Calculated properties

crystal; case; theory; remark; segregation energy from a substitutional site in bulk Mo (negative if bound) (most stable site) [eV]
Al at the Σ5 (210)[001] symmetric tilt grain boundary in bcc Mo; one solute atom per 0.89 nm²; PBEsol; the same calculation in r2SCAN missed its lab check; -0.19